Calculated properties

Hg2Cd2ZnTe5 [I-4m2, #119], Br_i center by r2SCAN+rVV10 -> volume change on inserting one Br atom 24.4 Å3, Br-induced change in net cell magnetic moment (one atom added) 0.00 μ_B
Sc3ZrN3 [I-43m, #217], Br_i center by r²SCAN (remark: with one N atom pushed out of its site) -> volume change on inserting one Br atom 15.6 Å3